Task: estimate the optB86b-vdW result for W3As4Se12 (space group P31m, #157).
Answer: net spin moment 0.0 μ_B/atom

Q: What does r²SCAN give for Li15PdTe8 (space group F-43m, #216)?
A: The net spin moment is 0.0 μ_B/atom.

Q: What does r²SCAN give for MgFe4P2 (space group Pnnm, #58)?
A: The net spin moment is 0.0 μ_B/atom.

Task: estimate the r2SCAN+rVV10 result for YFe3Co2 (space group P6/mmm).
Answer: net spin moment 1.8 μ_B/atom